Computed values

At the transition-state theory on rev-vdW-DF2//r2SCAN+rVV10 level, the reaction Mo(PhEt)2 → C16H19Mo* + H* (by C-H scission; Mo(PhEt)2 = bis(ethylbenzene)molybdenum) at a full inhibitor layer of aniline (bound by aniline → C6H6N* + ½ H2; 2.0 per nm²) on bare W(110) surface (1.48 nm² cell, gas at 10 Pa) (remark: not checked against measurements; with estimated vibrations) shows an Arrhenius activation energy of the reaction from the adsorbed state at 250 °C of 0.03 eV, a common logarithm of the forward reaction rate coefficient (per second, from the adsorbed state) at 250 °C of 11.3 and a common logarithm of the rate coefficient for the reverse process (per second) at 250 °C of 7.3.
According to transition-state theory on r2SCAN+rVV10, the reaction O-H* + HfCl4 → O-HfCl3* + HCl at a full inhibitor layer of aniline (bound by aniline + OH* → C6H6N* + H2O; 2.3 per nm²), less one molecule per cell, on hydroxylated (-111) surface of monoclinic ZrO2, with 4.5 bridging OH groups per nm² (1.33 nm² cell, gas at 10 Pa) (remark: not checked against measurements; from a constrained structure, not a true saddle; the true top may be higher; with estimated vibrations) has an Arrhenius activation energy of the reaction from the adsorbed state at 250 °C of 0.92 eV, a log10 of the frequency factor for reaction of the adsorbed molecule in s⁻¹ at 250 °C of 13.1, a common logarithm of the forward reaction rate coefficient (per second, from the adsorbed state) at 250 °C of 4.2 and a log10 of the reaction probability at 250 °C of 0.0.